[revPBE] Cu2TeSe in P-6m2, -2% equibiaxial strain in (0001): min. optical phonon freq. at Γ (imag. as negative) = 91.22 1/cm
[GGA-PBEsol] Al2AsSb in R3m, +0.8% equibiaxial strain in (10-10): min. optical phonon freq. at Γ (imag. as negative) = 57.12 1/cm
[PET-OMat-S+D3(BJ) (machine-learned potential)] W4Se7Te in Cm: min. optical phonon freq. at Γ (imag. as negative) = 21.09 1/cm
[DFT-LDA] MoPb2 in P6_222: min. optical phonon freq. at Γ (imag. as negative) = 52.53 1/cm
[r²SCAN] MgZnSe2 in P3m1: min. optical phonon freq. at Γ (imag. as negative) = 55.88 1/cm
[Stillinger-Weber (force field)] Mo2SeS3, sheet, -0.8% biaxial strain in its plane: min. optical phonon freq. at Γ (imag. as negative) = 136.1 1/cm
[PET-MAD-S 1.6 (machine-learned potential)] bismuth triselenide (Bi2Se3), nanosheet, +3% in-plane biaxial strain: min. optical phonon freq. at Γ (imag. as negative) = 32.85 1/cm
[SevenNet-0 (machine-learned potential)] L12 TaCo3 in Pm-3m: min. optical phonon freq. at Γ (imag. as negative) = 107.7 1/cm